Simulation summary

According to r²SCAN+SOC, a (010)-oriented surface of Pu (plutonium) (Fddd, orthorhombic) (12.4-Å-thick slab) has a D(E) averaged from about 0.2 eV below to about 0.2 eV above EF of 2.216 states/eV per atom.

According to DFT (PBEsol), a (10-10)-oriented surface of ScHf2N3 (P-3m1, trigonal) (8.2-Å-thick slab) has a D(E) averaged from about 0.2 eV below to about 0.2 eV above EF of 0.348 states/eV per atom.